DFT results

compound & space group & system & functional & result \\
\hline
SnGe4 & R3m & +1.6% uniaxial strain along [0001] & DFT-r2SCAN & DOS within ~0.2 eV of EF 0.038 states/eV per atom; strain-induced change in total energy 2.552 meV per atom; uniaxial stress σ (positive in tension) 1.985 GPa \\
FeNb₂ & P-3m1, trigonal & cell parameters taken from Nb₂Ru & vdW-DF-cx+SOC & DOS within ~0.2 eV of EF 1.012 states/eV per atom; maximum site-projected spin moment 1.230 Bohr magnetons; highest atom-resolved orbital moment mL in absolute value 0.042 Bohr magnetons \\